## AlGaOs2RuSi3 (P-1)
HSE06 results
calculated minimum vertical gap between the valence and conduction bands: 0.85 eV